Calculated properties

| Compound | Space group | System | Functional | Remark | Result |
|---|---|---|---|---|---|
| Mg2ZnTe3 | Cc | - | HSEsol | - | static ε_r 8.1 |
| PbPtSe | P213 | - | HSE06 with spin-orbit coupling | - | E_g (HSE06+SOC) 0.06 eV |
| Sc6ZnTe2 | Pnma | - | DFT-r2SCAN | - | crystallographic density D_x 4.69 g/cm3; ΔE vs. competing phases 4 meV/atom; energy of cohesion 4.06 eV per atom; DOS(E_F) 0.86 per eV per atom |
| pyrite-type CdS2 | - | - | DFT-HSE06 | - | calculated lowest direct bandgap 2.45 eV; crystallographic density D_x 4.58 g/cm3; ΔE vs. competing phases 86 meV/atom |
| spinel Y2MgSe4 | - | - | DFT-r2SCAN | - | optical dielectric constant calculated with r2SCAN 5.57 |
| Zr3SnO8 | Fmm2 | - | r²SCAN+rVV10 | - | average volume per atom 11.3 Å^3/atom |
| PrInO3 | Pnma | (121)-oriented surface | DFT-r2SCAN | 4f levels left out | VBM depth below vacuum 6.06 eV |
| Rb3CuO2 | P21/c | - | DFT-HSE06 | - | formation energy -0.99 eV per atom |
| GaTi8N4 | I4/m | (100)-oriented surface | DFT-r2SCAN | - | vacuum work function 3.73 eV |
| SrGa2S4 | Cccm | - | DFT-r2SCAN | - | high-frequency dielectric constant 4.76; frequency of the lowest-lying optic mode at the zone centre 61 1/cm; maximum phonon frequency ω_max at Γ (with NAC) 406 1/cm; average frequency of the IR-active modes 152 1/cm |
| TaI2Br2 | Immm | - | Boltzmann equation in r²SCAN+rVV10 | - | off-diagonal share of the lattice thermal conductivity at 300 K from r2SCAN Boltzmann transport 3.31 %; max-to-min anisotropy ratio of the phonon thermal conductivity at 300 K from r²SCAN BTE calculations 6.91; lowest principal lattice thermal conductivity at 300 K from the phonon Boltzmann equation with r2SCAN force constants 0.56 W m-1 K-1; mean fractional phonon linewidth at T = 300 K from r²SCAN Boltzmann transport calculations 1.48 %; mean κ_lat at T = 300 K obtained by solving the phonon Boltzmann equation with r2SCAN force constants 1.72 W m-1 K-1 |
| MgBeSn2As4 | I-4 | - | B3LYP | - | formation energy -0.33 eV per atom |